Computed values

formula  space group  method  remark  formation energy from the elements [eV per atom]  observed
ScSe  P63/mmc  rSCAN  -  -1.86  -
zinc metasilicate  R3c  WC  doubtful: it includes the strain energy of another functional's geometry  -2.11  ZnSiO3 (phase not stated): formation enthalpy -294.6 kcal/mol, or -2.555 eV/atom (298 K)
TiPtCu  P4/nmm  PBEsol  -  -0.59  -
ScCuTe2  P-42_1m  MACE-MPA-0 (machine-learned potential)  -  -0.77  -
HfNb3Si2C6  P3m1  SOGGA11  -  -0.18  -
ordered Rb0.5K0.5ZnSb  P-3m1  r2SCAN  -  -0.51  -
BaRa3Pd2O6  C2  PBEsol  -  -1.93  -
MgHgCdS3  Imm2  PBEsol  -  -0.75  -